[GGA-PBEsol] HfSi2 in Fddd: computed band gap = 0.0 eV [measured: HfSi2 (Cmcm): band gap 0 eV (metallic, no gap)]
[HSE06+D3] rhombohedral K2BaBi2 in R-3m: computed band gap = 0.0 eV
[HSE] orthorhombic LaBiO2Te in Cmcm: computed band gap = 1.6 eV
[HSE] rhombohedral TlYTe2 in R-3m: computed band gap = 1.0 eV
[HSE] monoclinic Ba2SrIr2O9 in Cm: computed band gap = 2.2 eV
[r2SCANh] Zn2Ti3O8 in P31c: computed band gap = 3.8 eV
[HSE06+D3] CdGa2SnP4 in I-42m: computed band gap = 1.9 eV
[HSE] orthorhombic MoSi2 (molybdenum disilicide) in Pnma: computed band gap = 0.0 eV
[HSE] MgPt3O6 in Cmmm: computed band gap = 1.3 eV
[r2SCANh] orthorhombic BiTiTaO6 in Pna21: computed band gap = 3.7 eV
[HSE] half-Heusler HfCoSb in F-43m: computed band gap = 1.5 eV
[HSE] cubic Cs3AsS3 in P213: computed band gap = 3.4 eV